DFT (r2SCAN) run on Tl₂TeO₃ (space group C2) finished: average electron effective mass = 1.45 m0
PET-MAD, harmonic (on a structure that the potential relaxed and DFT didn't) run on CsBaBi (space group P4/nmm), element: Cs finished: frequency of the softest zone-centre optic mode with a machine-learning interatomic potential (negative when imaginary) = 27 1/cm, ω_max(Γ) (MLIP, no LO-TO splitting) = 99 1/cm, lowest vibrational wavenumber among modes that double the unit cell (machine-learned force field, negative when imaginary) = 11 1/cm, largest imaginary phonon frequency from a machine-learning potential (given as negative, 0 if none) = 0 1/cm, maximum phonon frequency (machine-learning potential) = 118 1/cm, average vibrational frequency calculated with a machine-learned force field = 58 1/cm
DFT (r2SCAN) run on Nb₄CoBe (space group I422) (remark: the magnetic order is undecided) finished: magnetization M = 0.00 Bohr magnetons per atom
DFT (r2SCAN) run on RbSrBiO₃ (space group P3) finished: crystallographic density Dx = 5.67 g cm⁻³, decomposition energy ΔEd (compound minus competing phases) = -23 meV atom⁻¹, atomisation energy per atom = 4.22 eV atom⁻¹